{"formula": "In2Rb4O3", "sg": "C2/m", "xc": "HSE06", "calculated E_gap [eV]": 1.11}
{"formula": "Cu2WTe4", "sg": "I-42m", "xc": "r2SCAN+rVV10", "cell volume per atom [Å³ per atom]": 27.8}
{"formula": "Y3O4Cl", "sg": "P4/mmm", "xc": "r²SCAN", "magnetic moment [Bohr magnetons per atom]": 0.00}
{"formula": "TiOs2Si2", "sg": "I4/mmm", "xc": "r²SCAN", "cell volume per atom [Å³ per atom]": 14.0}